At the DFT (PBEsol) level, Ir incorporated on the Cd sublattice in ilmenite cadmium metastannate (1 in 8) shows a substitution energy E_sub of 3.6 eV.